TiNi2 (#63), +1% strain applied along the [010] axis; WC (remark: doubtful: the average over energy may be far from the value at the Fermi level itself, and can even change the other way); density of states within about 0.2 eV of the Fermi level: 0.900 states/eV per atom
Sr2Au2CoO2S2 (I4/mmm); PBEsol+SOC; density of states within about 0.2 eV of the Fermi level: 0.431 states/eV per atom; largest spin moment on one atom: 1.954 μB; largest orbital moment on one atom, in size: 0.102 μB
Y2IrRh (#225); DFT-PBEsol; density of states within about 0.2 eV of the Fermi level: 0.416 states/eV per atom; mean Fermi velocity: 4.630 10⁵ m/s; Drude plasma energy (mean over directions): 3.908 eV; resistivity times mean free path, ρλ (mean over directions): 18.62 10⁻¹⁶ Ω m²
BaPtCuZn (R3m); HSEsol; density of states within about 0.2 eV of the Fermi level: 0.357 states/eV per atom
ordered In0.75Ga0.25 (#221); HISS+SOC (remark: doubtful: differences from other cells or methods may come from unequal k-meshes, smearings or other settings); density of states within about 0.2 eV of the Fermi level: 0.403 states/eV per atom; mean Fermi velocity: 12.88 10⁵ m/s
CaMgAgAuCd (#20); PBEsol+D3(BJ); density of states within about 0.2 eV of the Fermi level: 0.484 states/eV per atom
CoMn3B2 (#42); DFT-PBEsol; density of states within about 0.2 eV of the Fermi level: 1.113 states/eV per atom; spin polarisation near the Fermi level: 49.49 %; shear modulus (Hill average): 145.1 GPa; Young's modulus (Hill average): 376.9 GPa; largest spin moment on one atom: 0.955 μB; Poisson's ratio (Hill average): 0.299
Sn2PbSi (C2), on the lattice of Sn2GeSi; DFT-r2SCAN; density of states within about 0.2 eV of the Fermi level: 0.024 states/eV per atom